[DFT-r2SCAN] melt-quenched amorphous IGZO (Zn:Ga:In = 52:32:16) (remark: a learned potential made the glass): zero-frequency dielectric constant = 13.0
[DFT-r2SCAN] melt-quenched amorphous hafnium silicon aluminum oxide (Hf0.86Si0.08Al0.06O1.97) (remark: a learned potential made the glass): zero-frequency dielectric constant = 16.7
[DFT-r2SCAN] melt-quenched amorphous tin hafnium zinc oxide (Sn0.78Hf0.14Zn0.08O1.92) (remark: a learned potential made the glass): zero-frequency dielectric constant = 15.0
[DFT-r2SCAN] amorphous Ge14Se72S14 (remark: a learned potential made the glass): zero-frequency dielectric constant = 7.35
[DFT-r2SCAN] melt-quenched amorphous S-As-Sb (23 at.% As and 19 at.% Sb, balance S) (remark: a learned potential made the glass): zero-frequency dielectric constant = 14.2
[DFT-r2SCAN] melt-quenched amorphous Se-As-Ga (33 at.% As and 12 at.% Ga, balance Se) (remark: a learned potential made the glass): zero-frequency dielectric constant = 14.6
[DFT-r2SCAN] melt-quenched amorphous zirconium aluminum tantalum oxide (Al/(Zr+Al+Ta) = 0.37, Ta/(Zr+Al+Ta) = 0.19) (remark: a learned potential made the glass): zero-frequency dielectric constant = 17.0
[DFT-r2SCAN] melt-quenched amorphous aluminum titanium boron silicon oxide (Ti/(Al+Ti+B+Si) = 0.21, B/(Al+Ti+B+Si) = 0.2, Si/(Al+Ti+B+Si) = 0.18) (remark: a learned potential made the glass): zero-frequency dielectric constant = 7.62